First-principles data

When ZnSc2GeN4 in Pm is calculated with PET-MAD-S 1.6 (machine-learned potential), the lowest optical phonon at the zone centre (negative if imaginary) is 120.1 cm⁻¹.
We ran PBEsol on Sr2TiGeO6 in Fm-3m and found that its bulk modulus is 187 GPa.